amorphous InGaZnO4 (cooled at 270 K/ps), O atom (bonded to 1 In, 1 Ga and 1 Zn; 3.46 Å from the defect) at an O vacancy holding one H (charge +1; as H on metal; the missing O was bonded to 2 In and 1 Zn; nearest metals Zn at 1.9 Å, In at 2.1 Å, In at 2.3 Å, Ga at 3.2 Å and Ga at 3.3 Å); LAK on r2SCAN geometries (remark: such values missed their lab check; a learned potential made the glass); ¹⁷O quadrupolar coupling constant C_Q: 4.19 MHz